Rb4Mn3SnCl12 in Im-3m was studied in r²SCAN+U+rVV10, where its computed SOC-corrected band gap equals 2.98 eV.
Ru2Rh6Pt intermetallic in C2/m was studied in r2SCAN, where its computed SOC-corrected band gap equals 0.00 eV.
Within r2SCAN, Ta2Ni5 intermetallic in Ibam is found to have a computed SOC-corrected band gap of 0.00 eV.
Mg2Pd3Sn intermetallic in R-3m was studied in HSE06, where its computed SOC-corrected band gap equals 0.00 eV.
Mg3Pd2PtGa3 in P-62m was studied in r2SCAN, where its computed SOC-corrected band gap equals 0.00 eV.
NiTeSe in P3m1 was studied in r²SCAN+rVV10, where its computed SOC-corrected band gap equals 0.00 eV.
Rb8H3Cl4F in R-3m was studied in HSE06, where its computed SOC-corrected band gap equals 4.79 eV.
Within HSE06, BaSr3Ca2Mo2O12 in R3m is found to have a computed SOC-corrected band gap of 3.42 eV.
Sc5AlSb2 in I4/mcm was studied in r2SCAN, where its computed SOC-corrected band gap equals 0.00 eV.
gadolinium ruthenium iridium boride (Gd2Ru2Ir3B4) in Fmmm was studied in r2SCAN, where its computed SOC-corrected band gap equals 0.00 eV.
Ca2Au3Zn6 intermetallic in P-62m was studied in r2SCAN, where its computed SOC-corrected band gap equals 0.00 eV.
gold indium tin antimonide (Au4InSn2Sb) in I4/mmm was studied in HSE06, where its computed SOC-corrected band gap equals 0.00 eV.
Within r2SCAN, cesium bismuth protactinium oxide (Cs4BiPa3O12) in Im-3m is found to have a computed SOC-corrected band gap of 1.10 eV.
Within r2SCAN, manganese niobium telluride (MnNb2Te4) in C2/m is found to have a computed SOC-corrected band gap of 0.00 eV.
Ir5Sn7 intermetallic in I4mm was studied in r2SCAN, where its computed SOC-corrected band gap equals 0.00 eV.
IrBa2NSe in P4/mmm was studied in HSE06, where its computed SOC-corrected band gap equals 0.00 eV.